Simulation summary

amorphous indium gallium zinc oxide with an atomic ratio of In:Ga:Zn = 1:3:2, interstitial H (charge 0; with a neutral H atom or a hole on O) by DFT (r2SCAN) (remark: not checked against measurements; a learned potential made the glass; such forms are almost never the stable ones; most sites ionize in HSE06) -> standard deviation of the whole ESR pattern from In, Ga and H hyperfine splittings (mean over 9 sites) 20.3 mT, standard deviation of the whole ESR pattern from In, Ga and H hyperfine splittings (lowest of 9 sites) 7.7 mT, standard deviation of the whole ESR pattern from In, Ga and H hyperfine splittings (highest of 9 sites) 43.1 mT, scatter (1σ) of the standard deviation of the whole ESR pattern from In, Ga and H hyperfine splittings (over 9 sites) 10.3 mT
amorphous InGaZnO4 of low density (5.24 g/cm³), O vacancy (charge +1; the missing O was bonded to 2 In and 1 Zn; nearest metals Zn at 1.9 Å, In at 2.3 Å, In at 2.5 Å, Ga at 3.1 Å and Ga at 3.8 Å) by HSE06 on r2SCAN geometries (remark: not checked against measurements; a learned potential made the glass; this form is never the stable one in HSE06) -> standard deviation of the whole ESR pattern from In, Ga and H hyperfine splittings 48.1 mT, standard deviation of the whole ESR pattern from In, Ga and H hyperfine splittings (without the nucleus that adds most) 21.7 mT, participation ratio of the spin (as a share of a cell of about 170 atoms) 0.034
amorphous indium gallium zinc oxide with an atomic ratio of In:Ga:Zn = 1:3:6, O vacancy (charge +1; the missing O was bonded to 1 In, 1 Ga and 2 Zn; nearest metals Ga at 1.8 Å, In at 2.0 Å, Zn at 2.1 Å, Zn at 2.1 Å and Zn at 3.5 Å) by HSE06 on r2SCAN geometries (remark: not checked against measurements; a learned potential made the glass; this form is never the stable one in HSE06) -> standard deviation of the whole ESR pattern from In, Ga and H hyperfine splittings 80.7 mT, standard deviation of the whole ESR pattern from In, Ga and H hyperfine splittings (without the nucleus that adds most) 31.3 mT, participation ratio of the spin (as a share of a cell of about 150 atoms) 0.040
amorphous In-Ga-Zn oxide (In:Ga:Zn = 1:4:1), O vacancy (charge +1; the missing O was bonded to 1 In and 3 Ga; nearest metals Ga at 1.8 Å, Ga at 2.1 Å, Ga at 2.5 Å, In at 2.5 Å and Ga at 3.2 Å) by LAK on r2SCAN geometries (remark: not checked against measurements; a learned potential made the glass; this form is never the stable one in HSE06) -> standard deviation of the whole ESR pattern from In, Ga and H hyperfine splittings 143.1 mT, standard deviation of the whole ESR pattern from In, Ga and H hyperfine splittings (without the nucleus that adds most) 8.9 mT, participation ratio of the spin (as a share of a cell of about 170 atoms) 0.023
amorphous Ga-Zn oxide (Ga:Zn = 1:5), O vacancy (charge +1; the missing O was bonded to 5 Zn; nearest metals Zn at 2.2 Å, Zn at 2.2 Å, Zn at 2.3 Å, Zn at 2.4 Å and Zn at 2.7 Å) by HSE06 on r2SCAN geometries (remark: not checked against measurements; a learned potential made the glass; it may ionize in a larger cell; this form is never the stable one in HSE06) -> standard deviation of the whole ESR pattern from In, Ga and H hyperfine splittings 2.1 mT, standard deviation of the whole ESR pattern from In, Ga and H hyperfine splittings (without the nucleus that adds most) 1.1 mT, participation ratio of the spin (as a share of a cell of about 150 atoms) 0.070
amorphous In-Zn mixed oxide with a molar In-to-Zn ratio of 1:3, O vacancy (charge +1; the missing O was bonded to 4 Zn; nearest metals Zn at 1.7 Å, Zn at 2.0 Å, Zn at 2.4 Å, Zn at 2.5 Å and Zn at 3.4 Å) by DFT (r2SCAN) (remark: not checked against measurements; a learned potential made the glass; this form is never the stable one in HSE06) -> standard deviation of the whole ESR pattern from In, Ga and H hyperfine splittings 18.1 mT, standard deviation of the whole ESR pattern from In, Ga and H hyperfine splittings (without the nucleus that adds most) 10.7 mT, participation ratio of the spin (as a share of a cell of about 150 atoms) 0.078
amorphous indium gallium zinc oxide with an atomic ratio of In:Ga:Zn = 2:1:1, O vacancy holding two H (charge +1; as two H on metals; the missing O was bonded to 1 In, 1 Ga and 2 Zn; nearest metals In at 1.8 Å, Zn at 2.2 Å, Zn at 2.2 Å, Ga at 2.3 Å and Zn at 3.5 Å) by DFT (r2SCAN) (remark: not checked against measurements; a learned potential made the glass; the structure isn't a minimum in HSE06; this form is never the stable one in HSE06) -> standard deviation of the whole ESR pattern from In, Ga and H hyperfine splittings 41.1 mT, standard deviation of the whole ESR pattern from In, Ga and H hyperfine splittings (without the nucleus that adds most) 12.6 mT, participation ratio of the spin (as a share of a cell of about 170 atoms) 0.066
amorphous In-Zn oxide (In:Zn = 1:1), interstitial H (charge 0; as H on metal; nearest metals Zn at 1.8 Å, Zn at 1.8 Å, In at 2.9 Å, In at 3.0 Å and Zn at 3.2 Å) by DFT (r2SCAN) (remark: not checked against measurements; a learned potential made the glass; the structure isn't a minimum in HSE06; this form is never the stable one in HSE06) -> standard deviation of the whole ESR pattern from In, Ga and H hyperfine splittings 16.2 mT, standard deviation of the whole ESR pattern from In, Ga and H hyperfine splittings (without the nucleus that adds most) 9.4 mT, participation ratio of the spin (as a share of a cell of about 160 atoms) 0.054
amorphous indium gallium zinc oxide with an atomic ratio of In:Ga:Zn = 1:1:2, O vacancy holding one H (charge 0; with one electron trapped on metals) by HSE06 on r2SCAN geometries (remark: not checked against measurements; a learned potential made the glass; such forms are almost never the stable ones; most sites may ionize in a larger cell) -> standard deviation of the whole ESR pattern from In, Ga and H hyperfine splittings (mean over 12 sites) 339.8 mT, standard deviation of the whole ESR pattern from In, Ga and H hyperfine splittings (lowest of 12 sites) 19.4 mT, standard deviation of the whole ESR pattern from In, Ga and H hyperfine splittings (highest of 12 sites) 663.7 mT, scatter (1σ) of the standard deviation of the whole ESR pattern from In, Ga and H hyperfine splittings (over 12 sites) 219.3 mT
amorphous Ga-Zn mixed oxide with a molar Ga-to-Zn ratio of 5:1, O vacancy holding one H (charge 0; with one electron trapped on metals) by LAK on r2SCAN geometries (remark: not checked against measurements; a learned potential made the glass; such forms are almost never the stable ones; some sites may ionize in a larger cell; some sites aren't minima in HSE06) -> standard deviation of the whole ESR pattern from In, Ga and H hyperfine splittings (mean over 21 sites) 96.9 mT, standard deviation of the whole ESR pattern from In, Ga and H hyperfine splittings (lowest of 21 sites) 43.5 mT, standard deviation of the whole ESR pattern from In, Ga and H hyperfine splittings (highest of 21 sites) 201.2 mT, scatter (1σ) of the standard deviation of the whole ESR pattern from In, Ga and H hyperfine splittings (over 21 sites) 46.3 mT
amorphous indium gallium zinc oxide with an atomic ratio of In:Ga:Zn = 3:1:2, O vacancy (charge +1) by DFT (r2SCAN) (remark: not checked against measurements; a learned potential made the glass; such forms are almost never the stable ones; most sites may ionize in a larger cell; some sites aren't minima in HSE06) -> standard deviation of the whole ESR pattern from In, Ga and H hyperfine splittings (mean over 17 sites) 226.9 mT, standard deviation of the whole ESR pattern from In, Ga and H hyperfine splittings (lowest of 17 sites) 24.2 mT, standard deviation of the whole ESR pattern from In, Ga and H hyperfine splittings (highest of 17 sites) 531.3 mT, scatter (1σ) of the standard deviation of the whole ESR pattern from In, Ga and H hyperfine splittings (over 17 sites) 158.7 mT
amorphous In-Ga mixed oxide with a molar In-to-Ga ratio of 1:1, O vacancy (charge +1; the missing O was bonded to 3 Ga; nearest metals Ga at 1.9 Å, Ga at 2.2 Å, Ga at 2.2 Å, Ga at 3.3 Å and In at 3.3 Å) by LAK on r2SCAN geometries (remark: not checked against measurements; a learned potential made the glass; it may ionize in a larger cell; this form is never the stable one in HSE06) -> standard deviation of the whole ESR pattern from In, Ga and H hyperfine splittings 81.9 mT, standard deviation of the whole ESR pattern from In, Ga and H hyperfine splittings (without the nucleus that adds most) 26.3 mT, participation ratio of the spin (as a share of a cell of about 180 atoms) 0.045
amorphous In-Ga-Zn oxide (In:Ga:Zn = 2:1:3), interstitial H (charge 0; as H on metal; nearest metals Zn at 1.7 Å, Zn at 1.8 Å, Zn at 2.1 Å, Zn at 3.5 Å and Ga at 3.5 Å) by LAK on r2SCAN geometries (remark: not checked against measurements; a learned potential made the glass; the structure isn't a minimum in HSE06; this form is never the stable one in HSE06) -> standard deviation of the whole ESR pattern from In, Ga and H hyperfine splittings 8.2 mT, standard deviation of the whole ESR pattern from In, Ga and H hyperfine splittings (without the nucleus that adds most) 4.1 mT, participation ratio of the spin (as a share of a cell of about 160 atoms) 0.093
amorphous In-Zn mixed oxide with a molar In-to-Zn ratio of 1:2, interstitial H (charge 0; as H on metal; nearest metals Zn at 1.7 Å, Zn at 1.8 Å, Zn at 2.9 Å, In at 3.1 Å and Zn at 3.2 Å) by DFT (r2SCAN) (remark: not checked against measurements; a learned potential made the glass; this form is never the stable one in HSE06) -> standard deviation of the whole ESR pattern from In, Ga and H hyperfine splittings 13.3 mT, standard deviation of the whole ESR pattern from In, Ga and H hyperfine splittings (without the nucleus that adds most) 9.7 mT, participation ratio of the spin (as a share of a cell of about 160 atoms) 0.062
Ga₂O₃ with an amorphous structure, interstitial H (charge 0; as H on metal; nearest metals Ga at 1.8 Å, Ga at 1.9 Å, Ga at 2.4 Å, Ga at 2.9 Å and Ga at 3.0 Å) by DFT (r2SCAN) (remark: not checked against measurements; a learned potential made the glass; the structure isn't a minimum in HSE06; this form is never the stable one in HSE06) -> standard deviation of the whole ESR pattern from In, Ga and H hyperfine splittings 16.5 mT, standard deviation of the whole ESR pattern from In, Ga and H hyperfine splittings (without the nucleus that adds most) 6.9 mT, participation ratio of the spin (as a share of a cell of about 180 atoms) 0.029
amorphous In-Ga mixed oxide with a molar In-to-Ga ratio of 3:1, O vacancy (charge +1; the missing O was bonded to 4 In; nearest metals In at 2.0 Å, In at 2.2 Å, In at 2.3 Å, In at 3.0 Å and Ga at 3.2 Å) by LAK on r2SCAN geometries (remark: not checked against measurements; a learned potential made the glass; it may ionize in a larger cell; this form is never the stable one in HSE06) -> standard deviation of the whole ESR pattern from In, Ga and H hyperfine splittings 583.3 mT, standard deviation of the whole ESR pattern from In, Ga and H hyperfine splittings (without the nucleus that adds most) 45.4 mT, participation ratio of the spin (as a share of a cell of about 180 atoms) 0.037